First-principles data

## Al2InNP2 (Imm2)
HSE results
volume: 18.2 Å³ per atom

## Sr2PbO4-type cadmium stannate, Tl_Cd, 1 in 8
HSE results
remark: doubtful: it includes the strain energy of another functional's geometry
substitution energy: 1.94 eV